First-principles data

LDA gives HfSnSi₂O₈ [I4̄m2, #119] (remark: doubtful: it includes the strain energy of another functional's geometry) an energy of formation of -3.07 eV per atom.